First-principles data

| crystal | case | method | remark | result |
|---|---|---|---|---|
| hydroxylated m-HfO₂(1̄11) with 2.3 terminal and 2.3 bridging OH per nm² | reaction OH* + MeOH → OMe* + H2O (surface group's replacement), computational cell spanning 1.31 nm^2 | r²SCAN+rVV10 | - | Hf–O interatomic distance for the new bond in the product structure 2.17 angstrom |
| corundum (alumina) | Ga–Zn complex (GaAl–ZnAl), charge 0, spin 1/2, about C1 symmetry, nucleus: O with 3 Al at 1.84 to 1.92 Å and 1 Zn at 2.16 Å, 2.66 Å from the atom with the most spin | r²SCAN on HSE06 geometries | HSE06, which gave the structure, may spread the hole too far | ¹⁷O quadrupolar coupling constant CQ 2.59 MHz; net spin within the atom's Voronoi cell 0.039 electrons |